Within TASK, S_O near the a-Al2O3/monolayer MoS2 interface (at a depth of 3.6 Å in amorphous Al2O3 from interface 1, 3-fold coordinated by Al) (remark: one site in one model; shallow levels aren't counted; includes a wider rearrangement of the stack) is found to have an energetically favoured charge state with the Fermi level at the valence-band maximum of single-layer MoS2 of 2 e and a stable defect charge at EC − EF = 0 in 1L MoS2 of 0.00 e. a near-interface V_Mo in a-HfO2/1L MoS2 (3.1 Å from interface 2 on the monolayer MoS2 side, 6-fold S-coordinated site) was studied in r2SCAN+rVV10 (remark: one site in one model; shallow levels aren't counted; the carrier is trapped on other atoms nearby; a broken-symmetry spin state), where its energetically favoured charge state with the Fermi level at the valence-band maximum of single-layer MoS2 equals 4 e and its stable defect charge at EC − EF = 0 in 1L MoS2 equals -3 e.